Computed values

Q: What does r2SCAN+rVV10 give for C12H14N2O2S (space group P21)?
A: The first-neighbor distance r(H–O) is 0.98 angstrom, the first-neighbor distance r(H–N) is 1.01 angstrom, the first-neighbor distance r(C–H) is 1.08 angstrom, the first-neighbor distance r(C–N) is 1.35 angstrom, the closest C–C contact distance is 1.39 angstrom and the first-neighbor distance r(C–O) is 1.41 angstrom.

Q: What does r2SCAN+rVV10 give for YSe3 (space group No. 5)?
A: The closest Se–Se contact distance is 2.33 angstrom and the first-neighbor distance r(Y–Se) is 2.84 angstrom.

Task: estimate the DFT (r2SCAN) result for Pt12Mn3Si (space group No. 123).
Answer: closest Pt–Pt contact distance 2.72 angstrom, first-neighbor distance r(Pt–Si) 2.72 angstrom and first-neighbor distance r(Mn–Pt) 2.75 angstrom

Task: estimate the DFT (r2SCAN) result for Nb3As (space group No. 86).
Answer: closest Nb–Nb contact distance 2.60 angstrom and first-neighbor distance r(Nb–As) 2.61 angstrom

Task: estimate the DFT (r2SCAN) result for Ru2MoV8 (space group No. 12).
Answer: first-neighbor distance r(V–Ru) 2.54 angstrom, closest V–V contact distance 2.56 angstrom and first-neighbor distance r(V–Mo) 2.58 angstrom

Q: What does DFT (r2SCAN) give for ordered Au2Ga0.5Al0.5 (space group No. 14)?
A: The first-neighbor distance r(Au–Ga) is 2.58 angstrom and the first-neighbor distance r(Au–Al) is 2.61 angstrom.

Task: estimate the r2SCAN+rVV10 result for CdCsP (space group No. 129).
Answer: first-neighbor distance r(Cd–P) 2.72 angstrom and first-neighbor distance r(Cs–P) 3.54 angstrom

Task: estimate the r2SCAN+U result for TaMnLi3O6 (space group No. 5).
Answer: first-neighbor distance r(Mn–O) 1.89 angstrom, first-neighbor distance r(Li–O) 1.94 angstrom and first-neighbor distance r(Ta–O) 1.98 angstrom

Q: What does DFT (r2SCAN) give for YNi2In (space group Pmma)?
A: The closest Ni–Ni contact distance is 2.48 angstrom, the first-neighbor distance r(Ni–In) is 2.61 angstrom and the first-neighbor distance r(Y–Ni) is 2.65 angstrom.

Task: estimate the DFT (r2SCAN) result for ZnCoCa (space group No. 8).
Answer: closest Co–Co contact distance 2.33 angstrom, first-neighbor distance r(Co–Zn) 2.50 angstrom, first-neighbor distance r(Ca–Co) 2.82 angstrom and first-neighbor distance r(Ca–Zn) 2.87 angstrom

Task: estimate the DFT (r2SCAN) result for Zr2SnN (space group R-3m).
Answer: first-neighbor distance r(Zr–N) 2.28 angstrom and first-neighbor distance r(Zr–Sn) 3.10 angstrom

Task: estimate the DFT (r2SCAN) result for Pt6Ni2Fe (space group No. 69).
Answer: first-neighbor distance r(Fe–Pt) 2.61 angstrom and first-neighbor distance r(Ni–Pt) 2.61 angstrom